DFT results

crystal & case & functional & remark & log10 of the rate per empty site in s⁻¹ for gas-phase reactant at 1 Torr crossing the barrier at 25 °C & log10 of the rate per empty site in s⁻¹ for gas-phase reactant at 1 Torr crossing the barrier at 250 °C & log10 of the rate per empty site in s⁻¹ for gas-phase reactant at 1 Torr crossing the barrier at 600 °C & log10 of the surface reaction rate constant in s⁻¹ at 25 °C, from the adsorbed state \\
\hline
Si(111), with one H on each top Si atom & etch step (*Si)GeH3 + HCl(g) → *SiH + GeH3Cl(g) (HCl breaking the last Ge-Si back bond), 1.15 nm² cell & transition-state theory on rev-vdW-DF2//r²SCAN+rVV10 & r2SCAN+rVV10 missed its lab check on barriers & -21.1 & -11.0 & -5.5 & -14.1 \\